{"formula": "amorphous InGaZnO_x (In/Ga/Zn molar ratio 5/1/6)", "case": "O atom (bonded to 1 In and 3 Zn; 3.16 Å from the defect) at interstitial H (charge -1; as H on metal; nearest metals Zn at 1.6 Å, In at 2.0 Å, Zn at 3.0 Å, Ga at 3.1 Å and Zn at 3.2 Å)", "xc": "HSE06 on r²SCAN geometries", "remark": "such values missed their lab check; a learned potential made the glass; usually not the lowest form at this charge", "nuclear quadrupole coupling constant C_Q of ¹⁷O [MHz]": 2.44}
{"formula": "the reaction CHCHCHCHCHCC* → CCHCHCHCHCC* + H* on Mo(110)", "xc": "optB88-vdW//rev-vdW-DF2", "remark": "the same calculation in rev-vdW-DF2 missed its lab check", "transition-state energy relative to the adsorbed reactant [eV]": 0.53}
{"formula": "wurtzite-structure GaN with 2.08% of its cation sites occupied by B", "case": "0 GPa, Ga47BN48 quasirandom supercell, single configuration", "xc": "r²SCAN+rVV10", "density ρ [g cm⁻³]": 6.132, "effective polar phonon frequency for E ⊥ c [cm-1]": 559, "effective IR-active phonon frequency for E ∥ c [cm-1]": 538}
{"formula": "hydroxyl-covered (0001) face of alpha-Al2O3 bearing 15.3 bridged OH groups per square nanometre", "case": "Zn atom (bonded to 2 Cl, and to 2 O of the surface) of intact adsorbed ZnCl2, θ = 0.73 nm⁻²", "xc": "r²SCAN on r²SCAN+rVV10 geometries", "Q_Bader of Zn (ground state) [e]": 1.22, "Bader charge on Zn in the core-hole state, including the charge of the hole [e]": 1.79, "change in adsorbate Bader electron population from the ground state to the core-hole state (overestimates electron transfer)": 0.18}
{"formula": "CH2C(C)CO_ads on ruthenium (10-15)", "xc": "RPBE//rev-vdW-DF2", "remark": "the same calculation in rev-vdW-DF2 missed its lab check", "formation energy w.r.t. CH4(g) + H2O(g) + H2(g) [eV]": 5.63}
{"formula": "isolated Sb⁰–La⁰ atom pair", "case": "head-on impact, CM-frame energies, lowest electronic state obtained", "xc": "scalar-relativistic Hartree-Fock", "remark": "not checked against measurements", "minimum approach distance at an energy of 1 eV [Å]": 2.405, "minimum approach distance at an energy of 3 eV [Å]": 2.234, "minimum approach distance at an energy of 10 eV [Å]": 1.969, "minimum approach distance at an energy of 30 eV [Å]": 1.674, "minimum approach distance at an energy of 100 eV [Å]": 1.324, "minimum approach distance at an energy of 300 eV [Å]": 1.024}
{"formula": "β-ZrF4(100) with one added ZrF4 unit", "case": "reaction Zr(Me2amd)3* + F* → ZrF(Me2amd)3(g) (Me2amd = N,N'-dimethylacetamidinate) at the added Zr atom (originally bonded to 6 F), 1.54 nm² cell", "xc": "RPBE//r²SCAN+rVV10", "remark": "not checked against measurements; a state may be metastable", "E_des(etch product) [eV]": 0.05}
{"formula": "Al", "sg": "Fm-3m", "case": "Si-O pair (Si on Al's site and interstitial O), 108-site supercell", "xc": "PBEsol on rescaled r²SCAN geometries", "remark": "not checked against measurements; takes r2SCAN's k-mesh correction, which is too large for this functional; may not be converged with the k-mesh", "binding energy E_b in the most energetically favorable arrangement identified (positive values indicate attraction) [eV]": 0.022}